DFT results

1. Tl2Ag2HfTe4 (C2/m): HSE06 net magnetic moment 0.00 μB per atom
2. Ag2HgGeSe2S2 (C2): r²SCAN+rVV10 net magnetic moment 0.00 μB per atom
3. chalcopyrite N$_2$NaP: HSE06 net magnetic moment 0.00 μB per atom
4. potassium zinc oxide K$_2$Zn$_2$O$_3$ (P2$_1$/c): r2SCAN net magnetic moment 0.00 μB per atom
5. hafnium rhodium germanide HfRhGe (P-62m): r2SCAN net magnetic moment 0.00 μB per atom
6. zirconium tantalum oxide ZrTaO$_4$ (P2$_1$/c): HSE06 net magnetic moment 0.00 μB per atom
7. silver gallium tin sulfide AgGaSnS$_4$ (I-4): r²SCANh net magnetic moment 0.00 μB per atom
8. AlCdSbSe (R3m): HSE06+D3 net magnetic moment 0.00 μB per atom
9. Ba$_2$Ag$_3$In intermetallic (Cm): r2SCAN net magnetic moment 0.00 μB per atom
10. kesterite Ag$_2$SnTe$_4$Zn: r²SCAN+rVV10 net magnetic moment 0.00 μB per atom
11. HoPtAl (Pnma): r2SCAN (remark: 4f moments left out) net magnetic moment 0.00 μB per atom
12. SmCu₄P₂ (P4₂/mnm, no. 136): r2SCAN (remark: 4f moments left out) net magnetic moment 0.00 μB per atom